{"formula": "TlRbS", "sg": "F-43m, no. 216", "xc": "r²SCAN+rVV10", "formation enthalpy [eV per atom]": -0.73}